First-principles data

[TASK] SrCaMgP2 (Cmc2_1), (110)-oriented surface, 8.2 Å thick layer: electron affinity = 0.55 eV
[HISS] YMnC2 (P63/mmc), (11-20) surface, 8.4 Å film: calculated band gap = 0.00 eV
[GGA-PBEsol] In2Al2BAs5 (Cm): electron effective mass = 0.33 electron masses
[r2SCAN+SOC] Sc3CAs (Cmcm), (100)-oriented surface, 7.1 Å thick layer (remark: doubtful: it includes the strain energy of another functional's geometry): surface energy = 1.68 J/m²
[GGA-PBEsol] Hf2PtPb (P4/mmm): volume = 19.5 Å³ per atom
[GGA-PBEsol] SrAu2Sn2 (P4/nmm): formation energy = -0.59 eV per atom
[DFT-LDA] L12 titanium trialuminide, Pb-on-Ti substitution, x_Pb = 25%: density of states within about 0.4 eV of the Fermi level = 0.493 states/eV per atom
[HSEsol] MgYAl (P6_3/mmc), (10-10)-oriented surface, 8.7 Å thick layer: calculated band gap = 0.00 eV